Computed values

| compound | symmetry | system | functional | remark | result |
|---|---|---|---|---|---|
| CoAuIn3 | P3m1 | at 3 GPa | optB86b-vdW | - | density of states N(E) averaged over approximately E_F ± 0.2 eV 0.347 states/eV per atom |
| NbMo5 | Cmmm | on the lattice of VMo5 | HISS | doubtful: the k-mesh, or the interpolation on it, may be too coarse | density of states N(E) averaged over approximately E_F ± 0.2 eV 0.397 states/eV per atom |
| titanium rhodium nickel boride (Ti2Rh4Ni2B) | I4/mmm, No. 139 | - | rMS-RPBEl | - | density of states N(E) averaged over approximately E_F ± 0.2 eV 0.648 states/eV per atom |
| nickel monosilicide (NiSi) | Pmmn, No. 59 | under +3.38% shear between [001] and [010] | DFT (PBEsol) | - | density of states N(E) averaged over approximately E_F ± 0.2 eV 0.279 states/eV per atom; Fermi-surface average of v_F 5.759 10⁵ m/s; strain energy per atom 5.319 meV/atom; shear stress component 4.452 GPa |
| V-W compound V3W5 | Im-3m, No. 229 | - | vdW-DF2 | - | density of states N(E) averaged over approximately E_F ± 0.2 eV 0.607 states/eV per atom |
| C2CrMoVW | P4mm, No. 99 | - | LAK | - | density of states N(E) averaged over approximately E_F ± 0.2 eV 0.452 states/eV per atom |
| C3Si2W | Imm2, No. 44 | uniaxial strain ε = +0.75% along [001] | DFT (PBEsol) | - | density of states N(E) averaged over approximately E_F ± 0.2 eV 0.480 states/eV per atom; strain energy per atom 0.427 meV/atom; uniaxial stress (+ tensile, − compressive) 1.729 GPa |
| orthorhombic Cu2GeSe3 | Imm2 | +0.5% biaxial strain in the (010) plane | r2SCAN meta-GGA | - | density of states N(E) averaged over approximately E_F ± 0.2 eV 0.134 states/eV per atom; strain energy per atom 0.431 meV/atom; half-trace of the in-plane stress tensor (compression negative) 0.629 GPa |
| gold boride (AuB3) | P-6m2, No. 187 | - | HSE06 hybrid DFT | - | density of states N(E) averaged over approximately E_F ± 0.2 eV 0.041 states/eV per atom |
| Sr2Mg2HfScAu4 | C222 | on the lattice of Sr2Mg2HfScPt4 | optPBE-vdW | - | density of states N(E) averaged over approximately E_F ± 0.2 eV 0.970 states/eV per atom |
| Hf5Te | C2/m | - | DFT-LDA | - | density of states N(E) averaged over approximately E_F ± 0.2 eV 0.995 states/eV per atom |
| BaMg3La2 | P4/mmm | -4.5% uniaxial strain along [110] | HSE06 hybrid DFT | - | density of states N(E) averaged over approximately E_F ± 0.2 eV 0.794 states/eV per atom; strain energy per atom 9.945 meV/atom; uniaxial stress (+ tensile, − compressive) -1.865 GPa |
| B2LaN2Pt2Y | P4mm, No. 99 | - | revTPSS | - | density of states N(E) averaged over approximately E_F ± 0.2 eV 0.275 states/eV per atom |
| Sc-Hf-Zr compound ScHfZr2 | Cmmm, No. 65 | - | HSE12s | - | density of states N(E) averaged over approximately E_F ± 0.2 eV 1.158 states/eV per atom; Fermi-surface average of v_F 3.420 10⁵ m/s |
| Pt-Pb compound Pt3Pb | Pm-3m, No. 221 | in the Pt3Al lattice | vdW-DF2 | - | density of states N(E) averaged over approximately E_F ± 0.2 eV 0.285 states/eV per atom; Fermi-surface average of v_F 3.061 10⁵ m/s |
| strontium rhodium phosphide (SrRhP) | P6_3/mmc, No. 194 | - | HISS+SOC | - | density of states N(E) averaged over approximately E_F ± 0.2 eV 0.775 states/eV per atom |
| tungsten monohydride (WH) | P6_3/mmc, No. 194 | -1.5% (0001) biaxial strain | TASK | - | density of states N(E) averaged over approximately E_F ± 0.2 eV 0.312 states/eV per atom; Fermi-surface average of v_F 5.185 10⁵ m/s |
| germanium phosphide (GeP) | P-6m2, No. 187 | - | rev-vdW-DF2 | - | density of states N(E) averaged over approximately E_F ± 0.2 eV 0.430 states/eV per atom; Fermi-surface average of v_F 10.69 10⁵ m/s; total energy with respect to the P-3m1 structure 245.3 meV/atom |
| Ti-Cu-Zn-Ga compound TiCuZnGa | Pmmm, No. 47 | - | MS-B86bl | - | density of states N(E) averaged over approximately E_F ± 0.2 eV 0.671 states/eV per atom; Fermi-surface average of v_F 3.860 10⁵ m/s |
| Hf-Nb-Mo compound HfNb2Mo3 | P4/mmm, No. 123 | - | r2SCAN+SOC | - | density of states N(E) averaged over approximately E_F ± 0.2 eV 1.025 states/eV per atom |
| ZrNbSe4 | I-4m2 | -1% uniaxial strain along [001] | HSE06 hybrid DFT | - | density of states N(E) averaged over approximately E_F ± 0.2 eV 0.320 states/eV per atom |
| La-Sn compound La3Sn | Pm-3m, No. 221 | - | HSE06 hybrid DFT | - | density of states N(E) averaged over approximately E_F ± 0.2 eV 1.063 states/eV per atom |
| Nb-W-Mo compound NbWMo4 | Cmm2, No. 35 | - | HSE06 hybrid DFT | - | density of states N(E) averaged over approximately E_F ± 0.2 eV 0.412 states/eV per atom |
| Hg4Se4SnTe | R3m, No. 160 | - | rVV10 | doubtful | density of states N(E) averaged over approximately E_F ± 0.2 eV 0.335 states/eV per atom |